With r²SCAN, we obtain for an O atom (bonded to 3 In and 1 Zn; 3.45 Å from the defect) at interstitial H (charge +1; as a hydroxyl; nearest metals Zn at 2.4 Å, Zn at 2.5 Å, In at 2.6 Å, Ga at 2.9 Å and In at 3.0 Å) in a-InGaZnO$_4$ (cooling rate 3 K/ps) (remark: not checked against measurements; a learned potential made the glass; includes a lasting rearrangement of the glass; without the cell's charged background, about 0.2 eV higher per unit of positive charge; with the core hole its sign may differ) an initial-state contribution to the O 1s binding energy shift from the average over O atoms in the defect-free film of -0.10 eV and an initial-state ΔBE(O 1s) vs. the same atom without the defect of 0.13 eV. With r²SCAN, we obtain for an O atom (bonded to 2 In and 2 Zn; 3.66 Å from the defect) at an O vacancy (charge 0; the missing O was bonded to 4 Zn; nearest metals Zn at 1.5 Å, Zn at 1.9 Å, Zn at 2.2 Å, Zn at 2.3 Å and Zn at 3.3 Å) in amorphous oxide of In and Zn in the atomic ratio 1:3 (remark: not checked against measurements; a learned potential made the glass; includes a lasting rearrangement of the glass; with the core hole its sign may differ) an initial-state contribution to the O 1s binding energy shift from the average over O atoms in the defect-free film of -0.01 eV and an initial-state ΔBE(O 1s) vs. the same atom without the defect of -0.09 eV. Calculations on an O atom (neighbours In at 2.08 Å (which has 5 O), In at 2.17 Å (5 O), In at 2.31 Å (6 O), In at 2.42 Å (6 O); 2.47 Å from the defect) at an O vacancy (charge +2; the missing O was bonded to 4 In; nearest metals In at 2.3 Å, In at 2.4 Å, In at 2.4 Å, In at 2.8 Å and In at 3.4 Å) in amorphous In-Ga-Zn oxide (In:Ga:Zn = 10:1:1) with r²SCAN (remark: not checked against measurements; a learned potential made the glass; without the cell's charged background, about 0.2 eV higher per unit of positive charge; with the core hole its sign may differ) yield an initial-state contribution to the O 1s binding energy shift from the average over O atoms in the defect-free film of 0.19 eV and an initial-state ΔBE(O 1s) vs. the same atom without the defect of 0.52 eV. Calculations on an O atom (bonded to 2 In and 2 Zn; 3.74 Å from the defect) at an O vacancy holding two H (charge 0; as two H on metals; the missing O was bonded to 3 In and 1 Zn; nearest metals In at 2.1 Å, Zn at 2.3 Å, In at 2.5 Å, In at 2.6 Å and Zn at 3.4 Å) in amorphous indium gallium zinc oxide with an atomic ratio of In:Ga:Zn = 1:1:2 with r²SCAN (remark: not checked against measurements; a learned potential made the glass; includes a lasting rearrangement of the glass; with the core hole its sign may differ) yield an initial-state contribution to the O 1s binding energy shift from the average over O atoms in the defect-free film of 0.44 eV and an initial-state ΔBE(O 1s) vs. the same atom without the defect of 0.18 eV. With r²SCAN, we obtain for an O atom (bonded to 2 In, 1 Ga and 1 Zn; 2.66 Å from the defect) at an O vacancy holding one H (charge -1; as H on metal; the missing O was bonded to 1 In, 1 Ga and 2 Zn; nearest metals In at 1.4 Å, In at 2.1 Å, In at 2.1 Å, Zn at 3.0 Å and Ga at 3.4 Å) in amorphous indium gallium zinc oxide with an atomic ratio of In:Ga:Zn = 4:2:3 (remark: not checked against measurements; a learned potential made the glass; metals trap two of the electrons, and in HSE06 such forms are almost never as stable as charge +1; without the cell's charged background, about 0.2 eV higher per unit of positive charge; with the core hole its sign may differ) an initial-state contribution to the O 1s binding energy shift from the average over O atoms in the defect-free film of 0.68 eV and an initial-state ΔBE(O 1s) vs. the same atom without the defect of -0.26 eV. Calculations on an O atom (bonded to 2 Ga and 1 Zn; 2.89 Å from the defect) at interstitial H (charge +1; as a hydroxyl; nearest metals Zn at 2.2 Å, Ga at 2.5 Å, Ga at 2.8 Å, Zn at 2.8 Å and In at 3.0 Å) in amorphous In-Ga-Zn oxide (In:Ga:Zn = 3:1:2) with r²SCAN (remark: not checked against measurements; a learned potential made the glass; without the cell's charged background, about 0.2 eV higher per unit of positive charge; with the core hole its sign may differ) yield an initial-state contribution to the O 1s binding energy shift from the average over O atoms in the defect-free film of -0.12 eV and an initial-state ΔBE(O 1s) vs. the same atom without the defect of 0.02 eV. With r²SCAN, we obtain for an O atom (bonded to 2 In and 2 Ga; 2.97 Å from the defect) at an O vacancy (charge +2; the missing O was bonded to 3 In and 1 Ga; nearest metals Ga at 2.1 Å, In at 2.5 Å, In at 2.5 Å, In at 2.6 Å and Zn at 2.8 Å) in amorphous indium gallium zinc oxide with an atomic ratio of In:Ga:Zn = 4:1:1 (remark: not checked against measurements; a learned potential made the glass; without the cell's charged background, about 0.2 eV higher per unit of positive charge; with the core hole its sign may differ) an initial-state contribution to the O 1s binding energy shift from the average over O atoms in the defect-free film of 0.97 eV and an initial-state ΔBE(O 1s) vs. the same atom without the defect of 0.39 eV. With r²SCAN, we obtain for an O atom (bonded to 2 In and 2 Zn; to 2 In and 1 Zn without the defect; 3.08 Å from the defect) at interstitial H (charge +1; as a hydroxyl; nearest metals Zn at 2.5 Å, In at 2.5 Å, Zn at 2.8 Å, In at 2.8 Å and Zn at 2.8 Å) in amorphous In-Ga-Zn oxide (In:Ga:Zn = 1:3:6) (remark: not checked against measurements; a learned potential made the glass; without the cell's charged background, about 0.2 eV higher per unit of positive charge; with the core hole its sign may differ) an initial-state contribution to the O 1s binding energy shift from the average over O atoms in the defect-free film of -0.21 eV and an initial-state ΔBE(O 1s) vs. the same atom without the defect of 0.16 eV. Calculations on an O atom (bonded to 3 Ga; 3.18 Å from the defect) at an O vacancy holding one H (charge -1; as H on metal; the missing O was bonded to 3 Ga; nearest metals Ga at 2.1 Å, Ga at 2.2 Å, Ga at 2.3 Å, Ga at 3.1 Å and Ga at 3.7 Å) in amorphous oxide of In and Ga in the atomic ratio 1:5 with r²SCAN (remark: not checked against measurements; a learned potential made the glass; metals trap two of the electrons, and in HSE06 such forms are almost never as stable as charge +1; includes a lasting rearrangement of the glass; without the cell's charged background, about 0.2 eV higher per unit of positive charge; with the core hole its sign may differ) yield an initial-state contribution to the O 1s binding energy shift from the average over O atoms in the defect-free film of 0.11 eV and an initial-state ΔBE(O 1s) vs. the same atom without the defect of 0.05 eV. Calculations on an O atom (bonded to 2 In, 1 Ga and 1 Zn; 3.96 Å from the defect) at interstitial H (charge -1; as H on metal; nearest metals In at 1.7 Å, Ga at 2.5 Å, Ga at 2.6 Å, Zn at 3.2 Å and Ga at 3.3 Å) in amorphous indium gallium zinc oxide with an atomic ratio of In:Ga:Zn = 2:2:1 with r²SCAN (remark: not checked against measurements; a learned potential made the glass; usually not the lowest form at this charge; includes a lasting rearrangement of the glass; without the cell's charged background, about 0.2 eV higher per unit of positive charge; with the core hole its sign may differ) yield an initial-state contribution to the O 1s binding energy shift from the average over O atoms in the defect-free film of -0.22 eV and an initial-state ΔBE(O 1s) vs. the same atom without the defect of -0.01 eV. With r²SCAN, we obtain for an O atom (bonded to 2 In and 2 Ga; 3.64 Å from the defect) at an O vacancy (charge +2; the missing O was bonded to 2 In and 1 Ga; nearest metals In at 2.2 Å, Ga at 2.3 Å, In at 2.6 Å, In at 3.0 Å and Ga at 3.4 Å) in amorphous indium gallium zinc oxide with an atomic ratio of In:Ga:Zn = 3:2:1 (remark: not checked against measurements; a learned potential made the glass; without the cell's charged background, about 0.2 eV higher per unit of positive charge; with the core hole its sign may differ) an initial-state contribution to the O 1s binding energy shift from the average over O atoms in the defect-free film of 0.97 eV and an initial-state ΔBE(O 1s) vs. the same atom without the defect of 0.26 eV. Calculations on an O atom (bonded to 1 In, 2 Ga and 1 Zn; 2.47 Å from the defect) at an O vacancy (charge +2; the missing O was bonded to 3 Ga; nearest metals Ga at 1.8 Å, Ga at 2.1 Å, Ga at 2.3 Å, In at 2.8 Å and Ga at 3.3 Å) in amorphous indium gallium zinc oxide with an atomic ratio of In:Ga:Zn = 1:4:1 with r²SCAN (remark: not checked against measurements; a learned potential made the glass; includes a lasting rearrangement of the glass; without the cell's charged background, about 0.2 eV higher per unit of positive charge; with the core hole its sign may differ) yield an initial-state contribution to the O 1s binding energy shift from the average over O atoms in the defect-free film of 0.64 eV and an initial-state ΔBE(O 1s) vs. the same atom without the defect of 0.59 eV. Calculations on an O vacancy holding one H (charge +1) in amorphous form of Ga$_2$O$_3$ with r²SCAN (remark: not checked against measurements; a learned potential made the glass; without the cell's charged background, about 0.2 eV higher per unit of positive charge; with the core hole its sign may differ; some sites include a lasting rearrangement of the glass) yield a mean of 12 per-site averages of the initial-state O 1s XPS binding energy shift for oxygen within 4 Å of the defect, with respect to the same atoms in its absence of 0.14 eV, an initial-state O 1s ⟨E$_B$(with defect) − E$_B$(without defect)⟩ over the same O atoms within 4 Å of the defect (minimum of 12 sites) of -0.06 eV and a highest of 12 per-site averages of the initial-state O 1s XPS binding energy shift for oxygen within 4 Å of the defect, with respect to the same atoms in its absence of 0.29 eV. Calculations on an O atom (bonded to 3 In and 1 Zn; to 2 In and 1 Zn without the defect; 3.70 Å from the defect) at an O vacancy (charge +2; the missing O was bonded to 1 In, 1 Ga and 1 Zn; nearest metals Ga at 2.1 Å, Zn at 2.1 Å, In at 2.3 Å, In at 3.7 Å and In at 3.8 Å) in amorphous indium gallium zinc oxide with an atomic ratio of In:Ga:Zn = 2:1:1 with r²SCAN (remark: not checked against measurements; a learned potential made the glass; without the cell's charged background, about 0.2 eV higher per unit of positive charge; with the core hole its sign may differ) yield an initial-state contribution to the O 1s binding energy shift from the average over O atoms in the defect-free film of 0.24 eV and an initial-state ΔBE(O 1s) vs. the same atom without the defect of 0.46 eV. Calculations on an O atom (bonded to 3 In and 1 Zn; 3.61 Å from the defect) at interstitial H (charge +1; as a hydroxyl; nearest metals Zn at 2.3 Å, In at 2.6 Å, In at 2.8 Å, In at 2.9 Å and Zn at 3.2 Å) in amorphous oxide of In and Zn in the atomic ratio 1:2 with r²SCAN (remark: not checked against measurements; a learned potential made the glass; without the cell's charged background, about 0.2 eV higher per unit of positive charge; with the core hole its sign may differ) yield an initial-state contribution to the O 1s binding energy shift from the average over O atoms in the defect-free film of 0.41 eV and an initial-state ΔBE(O 1s) vs. the same atom without the defect of 0.22 eV. Calculations on an O atom (bonded to 3 In; 3.36 Å from the defect) at an O vacancy (charge 0; the missing O was bonded to 4 In; nearest metals In at 1.8 Å, In at 2.0 Å, In at 2.6 Å, In at 3.0 Å and In at 3.7 Å) in amorphous form of In$_2$O$_3$ with r²SCAN (remark: not checked against measurements; a learned potential made the glass; it may ionize in a larger cell; with the core hole its sign may differ) yield an initial-state contribution to the O 1s binding energy shift from the average over O atoms in the defect-free film of -0.37 eV and an initial-state ΔBE(O 1s) vs. the same atom without the defect of 0.12 eV.